Simulation summary

Formula & Symmetry & Case & Method & Remark & Result \\
\hline
cubic CoGe & - & under 4 GPa pressure & r2SCAN meta-GGA & without LO-TO splitting & top zone-centre optical mode 308 cm-1 \\
TiW$_{2}$CN$_{2}$ & Amm2, no. 38 & - & r2SCAN meta-GGA & - & cell volume per atom 10.2 Å3/atom \\